According to HSE06 hybrid DFT, AlCaRbTe₃ (space group Cmcm) has a calculated smallest direct gap of 1.97 eV, a calculated band gap with SOC of 1.81 eV and a calculated E_g^dir (with SOC) of 1.81 eV.
According to r²SCAN shifted to the HSE06 gap, TiHfLi₄O₆ (space group C2) has a photon energy hν at the 1 per micron onset of direct absorption of 5.31 eV, a calculated blueshift of the absorption onset from the bandgap of 0.24 eV, a photon energy hν at the 10 per micron onset of direct absorption of 5.45 eV, a direct contribution to the absorption coefficient at 589 nm of 0.00 per μm and an ideal solar cell efficiency for a 0.5 μm thick absorber with direct absorption only of 0.0 %.